Calculated properties

Task: estimate the r2SCAN meta-GGA result for Sc12Cr5C15 (space group P-62m).
Answer: electrons per atom (filled shells, Sc 3d) 1.7, band centre from the Fermi level (filled shells, Sc 3d) -2.72 eV, electrons per atom (filled shells, Cr 3d) 5.1, band centre from the Fermi level (filled shells, Cr 3d) -2.41 eV, electrons per atom (filled shells, C 2p) 3.3 and band centre from the Fermi level (filled shells, C 2p) -3.53 eV

Q: What does r2SCAN+rVV10 give for C6H2O2F4 (space group No. 14)?
A: The electrons per atom (filled shells, C 2p) is 2.3, the band centre from the valence band top (filled shells, C 2p) is -6.15 eV, the electrons per atom (filled shells, H 1s) is 0.4, the band centre from the valence band top (filled shells, H 1s) is -9.01 eV, the electrons per atom (filled shells, O 2p) is 4.7 and the band centre from the valence band top (filled shells, O 2p) is -5.67 eV.

Q: What does r2SCAN meta-GGA give for CeMoN3 (space group Pnma)?
A: The electrons per atom (filled shells, N 2p) is 3.9 and the band centre from the Fermi level (filled shells, N 2p) is -3.79 eV.

Task: estimate the r2SCAN+rVV10 result for NaTl4In3Br8 (space group R-3m).
Answer: electrons per atom (filled shells, Tl 6s) 1.9, band centre from the valence band top (filled shells, Tl 6s) -4.74 eV, electrons per atom (filled shells, Tl 6p) 0.8, electrons per atom (filled shells, In 5s) 1.9, band centre from the valence band top (filled shells, In 5s) -2.83 eV and electrons per atom (filled shells, In 5p) 0.9

Q: What does r2SCAN+U give for Cs4PuCl6 (space group Cmce)?
A: The electrons per atom (filled shells, Cl 3p) is 5.6 and the band centre from the valence band top (filled shells, Cl 3p) is -5.49 eV.

Q: What does r2SCAN meta-GGA give for SiO2 (space group No. 13)?
A: The electrons per atom (filled shells, Si 3p) is 0.9, the band centre from the valence band top (filled shells, Si 3p) is -4.57 eV, the electrons per atom (filled shells, O 2p) is 5.2 and the band centre from the valence band top (filled shells, O 2p) is -2.70 eV.

Task: estimate the r2SCAN+rVV10 result for Rb4AcU3Te8 (space group No. 166).
Answer: electrons per atom (filled shells, U 5f) 3.2, band centre from the valence band top (filled shells, U 5f) -0.24 eV, electrons per atom (filled shells, Te 5s) 1.7, band centre from the valence band top (filled shells, Te 5s) -11.04 eV, electrons per atom (filled shells, Te 5p) 4.7 and band centre from the valence band top (filled shells, Te 5p) -2.69 eV

Q: What does r2SCAN+rVV10 give for RbNaAgAs (space group P21/m)?
A: The electrons per atom (filled shells, Rb 4p) is 6.0, the band centre from the valence band top (filled shells, Rb 4p) is -11.94 eV, the electrons per atom (filled shells, Ag 4d) is 9.8, the band centre from the valence band top (filled shells, Ag 4d) is -4.24 eV, the electrons per atom (filled shells, As 4s) is 1.8 and the band centre from the valence band top (filled shells, As 4s) is -9.73 eV.